DFT results

CuCdHfSnO₆ [R3]; r²SCAN+rVV10 (remark: doubtful: it includes the strain energy of another functional's geometry); excess enthalpy over a mechanical mixture of R3 CuCdSn₂O₆ and R3 CuCdHf₂O₆ 15.01 meV atom⁻¹